r²SCAN run on Sc2ZrTi3Nb2C8 (space group C2/m) finished: density = 5.565 g/cm^3, mean nearest-neighbour distance = 2.222 Å, a-axis lattice constant = 8.983 Å, unit-cell parameter b = 8.962 Å, lattice parameter c = 6.350 Å, conventional unit-cell parameter β = 134.9 °
r²SCAN run on LaNiRuGe2 (space group I-4m2), (100) surface, 12.2 Å film finished: mean nearest-neighbour distance = 2.486 Å, film thickness measured between the outermost atomic centers = 10.71 Å, min. internuclear distance = 2.277 Å
PBEsol run on oP10-iron tetraboride(010) surface, t_film = 7.9 Å finished: magnetic moment = 0.1 μ_B/atom
HSE06 run on Ta2CuAl5 (space group P4/mmm, No. 123), neutral Cu monovacancy (VCu), simulation box of 32 atoms finished: density of states N(E) averaged over approximately EF ± 0.4 eV = 0.388 states/eV per atom
HISS run on SrS3 (strontium trisulfide) (space group Aea2, No. 41), (100) slab, t_film = 10.1 Å finished: E_vac − E_VBM = 5.4 eV
HSE06 run on Ga3Al4BN8 (space group Cm, No. 8), neutral Ga-on-Al antisite defect (GaAl) (site 2 of 3), relative to the pure elements, supercell of 32 atoms finished: energy of formation = 2.0 eV
LDA run on A15 Cr3Ge finished: density of states N(E) averaged over approximately EF ± 0.4 eV = 0.727 states/eV per atom
r²SCAN run on CeSi2 (cerium disilicide) (space group I41/amd, No. 141), (110) slab, t_film = 10.0 Å finished: E_vac − EF = 3.6 eV